Computed values

formula	case	functional	QTAIM charge of the Gd atom with the defect in the -3 charge state [e]
beta-Si3N4	Gd on the Si site (Gd(Si))	r²SCAN	1.94